intermetallic BaAg10Zn2 in Fmmm was studied in r2SCAN, where its states at the Fermi level per eV per atom of its element (Ba 5d) equals 0.68, its states at the Fermi level per eV per atom of its element (Ag 4d) equals 0.037 and its states at the Fermi level per eV per atom of its element (Zn 3d) equals 0.007.
Ca3Ir8B6 in Fmmm was studied in r2SCAN, where its nearest neighbours (Ir–B) equals 2.12 Å, its nearest neighbours (Ca–B) equals 2.97 Å and its nearest neighbours (Ca–Ca) equals 3.06 Å.